Within r2SCAN, BaHfAs₂ (C2/m) is found to have a volume per atom of 26.6 Å³/atom. A La-on-Y substitution in Y₃Sc₂Sb₃ (P6₃/mcm) (doped with 5.56% lanthanum) was studied in LDA, where its electronic density of states near the Fermi level (within about 0.4 eV) equals 0.862 states/eV per atom. Within r2SCAN, a neutral H self-interstitial in KHBr₂ (P6₃/mmc) (32-atom supercell, referenced to the pure elements) (remark: doubtful: two programs disagree under PBEsol) is found to have an E_f of 1.17 eV. Neutral antisite P on the Sb sublattice in La₄SbP₂Se (P2/m) (32-atom supercell, referenced to the pure elements) was studied in SevenNet-0 (machine-learned potential), where its E_f equals -0.63 eV. the Sc₃Se (001) surface (Cmcm) (8.5-Å-thick slab) was studied in HSE06, where its work function Φ equals 3.11 eV. Al₅N₃As₂ (C2) was studied in AK13, where its computed bandgap energy equals 1.83 eV. Within PBEsol, CaCu₃Sn₄O₁₂ (Im3̄) is found to have a highest spin moment of any atom of 0.600 Bohr magnetons. PdCu₈ (I4/mmm) was studied in r2SCAN, where its unit-cell parameter a equals 7.680 Å, its lattice parameter c equals 3.633 Å, its ρ_calc equals 9.530 g cm⁻³, its average nearest-neighbor distance ⟨d_NN⟩ equals 2.512 Å and its mean separation ⟨d⟩ between copper and its 12 closest neighbors equals 2.559 Å. Within LDA, a neutral vacancy on the Mg sublattice (site 2 of 2) in magnesium sulfide (MgS) (Pmmn) (periodic cell with 72 atoms) is found to have a total spin moment per cell of 1.998 Bohr magnetons and a highest spin moment of any atom of 0.267 Bohr magnetons. the MgAg₂SiS₄ (100) surface (I4̄2m) (8.2-Å-thick slab) was studied in LDA, where its ionization energy equals 5.66 eV. Within LDA, a neutral Cu-on-Al antisite (site 3 of 4) in CuAl7 (P4/mmm) (32-atom cell) is found to have an electronic density of states near the Fermi level (within about 0.4 eV) of 0.367 states/eV per atom. Ta₂Nb (P3̄m1) was studied in SCAN, where its volume per atom equals 17.7 Å³/atom. Within HSE06+D3, a neutral vacancy on the H sublattice in lithium hydroxide (LiOH) (P4/nmm) (periodic cell with 24 atoms) is found to have a computed width of the largest electronic gap close to E_F of 3.159 eV, a computed HOMO-LUMO energy gap ΔE_HL of 3.159 eV, a total spin moment per cell of 1 Bohr magnetons and a highest spin moment of any atom of 0.730 Bohr magnetons. A film, in (001) orientation, of thulium (Tm) (≈8 Å thick, Tm → Zr substitution at the outermost Tm sites) was studied in HSE03 (remark: doubtful), where its magnetic moment per atom equals 1.11 μ_B/atom. Within r2SCAN, the Mg₃Ag₃Zn₂ (100) surface (Immm) (8.3-Å-thick slab) is found to have an average nearest-neighbor distance ⟨d_NN⟩ of 2.684 Å, a slab thickness between the outermost nuclei of 6.962 Å and a shortest interatomic distance of 2.596 Å. the Mn₄FePtNi₄ (110) surface (P4/m) (14.1-Å-thick slab) was studied in HSE06, where its electronic density of states near the Fermi level (within about 0.2 eV) equals 0.241 states/eV per atom, its degree of spin polarisation around E_F equals -4.48 % and its highest spin moment of any atom equals 4.268 Bohr magnetons. A B-on-Cu substitution in 2H-copper aluminum oxide (P6₃/mmc) (on 1 of 8 sublattice sites) was studied in HSE06 (remark: doubtful: it includes the strain energy of another functional's geometry), where its substitution energy equals 2.66 eV. Within HSE06, Ti5VGa6 (Immm) (remark: doubtful: it includes the strain energy of another functional's geometry) is found to have a heat of formation of -0.51 eV per atom. Within MACE-MPA-0 (machine-learned potential), N substituting for O (next to 1 Be) in K2BeO2 (P21/c) (1 in 16) is found to have a substitution energy of 5.54 eV. Within HSE06+D3, HfZr₃Se₈ (R3̄m) is found to have a unit-cell parameter a of 7.535 Å, a lattice parameter c of 19.46 Å, a ρ_calc of 5.643 g cm⁻³, an average nearest-neighbor distance ⟨d_NN⟩ of 2.670 Å and an average spacing between neighboring layers of 6.488 Å. Within PET-OMat-S (machine-learned potential), neutral antisite Rh on the Te sublattice in a sheet of GeRhTe₃ (30-atom supercell, referenced to the pure elements) is found to have an E_f of 2.32 eV. Sc₃Ti₃Zn₇ (R3m) was studied in MACE-MPA-0 (machine-learned potential), where its Hill-averaged shear modulus G_H equals 36.93 GPa, its Young's modulus (Voigt–Reuss–Hill average) equals 96.58 GPa, its maximum phonon frequency at Γ (simulation cell) equals 214.7 cm^-1, its enthalpy of mixing ΔH_mix from the R3̄m end members Sc₆Zn₇ and Ti₆Zn₇ equals 35.75 meV per atom, its ν (Hill average) equals 0.308 and its polycrystalline P-wave velocity equals 4.879 km s⁻¹. the CoPtNi₂Si₅ (112̄0) surface (P3m1) (5.6-Å-thick slab) was studied in PBEsol, where its surface formation energy equals 1.69 J/m^2. YScAgIn (F4̄3m) was studied in vdW-DF3-opt1, where its electronic density of states near the Fermi level (within about 0.4 eV) equals 0.881 states/eV per atom. A neutral vacancy on the Cr sublattice in AgCr₄AlS₈ (F4̄3m) (periodic cell with 28 atoms) was studied in SCAN+rVV10 (remark: not the ground state), where its total spin moment per cell equals 18 Bohr magnetons and its highest spin moment of any atom equals 2.983 Bohr magnetons. Hf₃Zr₃Ga₂O₂ (Cm) was studied in PBEsol, where its electronic density of states near the Fermi level (within about 0.4 eV) equals 0.540 states/eV per atom and its enthalpy of mixing ΔH_mix from the Cmcm end members Zr₃GaO and Hf₃GaO equals 2.374 meV per atom. Within HSE06+D3, YHBrI (R3m) is found to have a volume per atom of 24.9 Å³/atom. Within HSE12s, a film, in (110) orientation, of Ta₄WRu (≈9 Å thick, Ru → Os substitution at the outermost Ru sites) is found to have a work function Φ of 4.74 eV. Neutral antisite Os on the Fe sublattice in double perovskite Ca₂FeOsO₆ (periodic cell with 40 atoms) was studied in r2SCAN (remark: doubtful), where its computed HOMO-LUMO energy gap ΔE_HL equals 0.000 eV. A Mo-on-Fe substitution in ScFeC₂ (P4/nmm) (on 1 of 8 sublattice sites) was studied in HSE06, where its electronic density of states near the Fermi level (within about 0.4 eV) equals 0.264 states/eV per atom, its degree of spin polarisation around E_F equals -12.12 %, its total spin moment per cell equals 11.07 Bohr magnetons and its highest spin moment of any atom equals 2.221 Bohr magnetons. Within optB88-vdW, TaNb3Mo (P-1) is found to have an electronic density of states near the Fermi level (within about 0.4 eV) of 1.112 states/eV per atom. An Al-on-Zn substitution (site 1 of 3) in Mg₂Zn₅O₇ (Imm2) (on 1 of 10 sublattice sites) was studied in r²SCAN+D3(BJ) (remark: doubtful), where its substitution energy equals -2.56 eV.